* Ga6AlInP8 (Pm): GFN1-xTB (tight binding) energy of mixing from Ga3AlP4 and Ga3InP4 in the R3m structure -26.33 meV/atom